Calculations on cleavage through a sheet of Hf on Al sites in the (111) plane of Al (aluminium) (Fm-3m) (1 Hf per 4 primitive in-plane unit cells (planar density 3.63 × 10¹⁴ cm⁻²), electrically neutral cell, fracture plane between layers initially 2.30 Å apart) with r²SCAN+rVV10 on r²SCAN geometries (remark: not checked against measurements) yield an ideal work of separation to form two relaxed surfaces of 2.39 J/m².
With optB88-vdW on rescaled r²SCAN+rVV10 geometries, we obtain for cleavage on the (0001) plane of WSe2 (tungsten(IV) selenide) (P63/mmc) (2H stacking, split between two selenium planes initially separated by 3.25 Å) (remark: not checked against measurements) a relaxed work of separation W_sep in the 1×1 surface cell (both surfaces combined) of 0.395 J/m², an ideal work of separation W_sep to create two unrelaxed surfaces of 0.395 J/m² and a maximum cohesive stress σ_max for rigid separation, estimated at the r2SCAN+rVV10 peak position of 1.76 GPa.
Calculations on cleavage on the (100) plane of TaAl3 (tantalum trialuminide) (I4/mmm) (D022 structure, cut between atomic planes 1.92 Å apart, with Ta and Al outermost on both sides) with r2SCAN (remark: not checked against measurements) yield a relaxed work of separation W_sep in the 1×1 surface cell (both surfaces combined) of 4.32 J/m², an ideal work of separation W_sep to create two unrelaxed surfaces of 4.42 J/m², a critical cleavage stress σc for rigid separation of 32.1 GPa, a displacement jump at peak traction of 0.65 Å and an unrelaxed work of separation per bond broken of 0.56 eV.
Calculations on cleavage on the (100) plane of TiSi2 (titanium disilicide) (Fddd) (C54 cell with b < a < c, bulk interplanar distance d = 0.62 Å at the cut, Si top layer on both cleavage surfaces) with RPBE on rescaled r²SCAN geometries (remark: not checked against measurements) yield a relaxed work of separation W_sep in the 1×1 surface cell (both surfaces combined) of 3.43 J/m², an ideal work of separation W_sep to create two unrelaxed surfaces of 3.65 J/m² and a critical stress σc for rigid cleavage, estimated at the r²SCAN peak-stress opening of 24.6 GPa.
Calculations on cleavage on the (110) plane of GaAs (F-43m) (cut between atomic planes 2.00 Å apart, with Ga and As outermost on both sides) with PBEsol on rescaled r²SCAN geometries (remark: not checked against measurements) yield a relaxed work of separation W_sep in the 1×1 surface cell (both surfaces combined) of 1.388 J/m², an ideal work of separation W_sep to create two unrelaxed surfaces of 2.40 J/m² and a critical stress σc for rigid cleavage, estimated at the r²SCAN peak-stress opening of 15.9 GPa.
With PBEsol on rescaled r²SCAN geometries, we obtain for cleavage through a sheet of Ti on Ru sites in the (0001) plane of Ru (P63/mmc) (3.95 Ti per nm² or 1 per 4 primitive cells of the plane, neutral cell, cut between atomic planes 2.13 Å apart) (remark: not checked against measurements) an ideal work of separation to form two relaxed surfaces of 5.94 J/m².
With RPBE on rescaled r²SCAN geometries, we obtain for cleavage on the (100) plane of Al1 Ir1 (Pm-3m) (split across an interplanar gap of 1.50 Å, exposing aluminum on one face and iridium on the opposite face) (remark: not checked against measurements) a relaxed work of separation W_sep in the 1×1 surface cell (both surfaces combined) of 5.54 J/m², an ideal work of separation W_sep to create two unrelaxed surfaces of 5.98 J/m² and a critical stress σc for rigid cleavage, estimated at the r²SCAN peak-stress opening of 32.3 GPa.
Calculations on cleavage through a sheet of Sn on Co sites in the (0001) plane of Co (cobalt metal) (P63/mmc) (1 Sn per 4 primitive in-plane unit cells (planar density 4.78 × 10¹⁴ cm⁻²), electrically neutral cell, fracture plane between layers initially 1.98 Å apart) with RPBE on rescaled PBEsol geometries (remark: not checked against measurements) yield an ideal work of separation to form two relaxed surfaces of 2.27 J/m².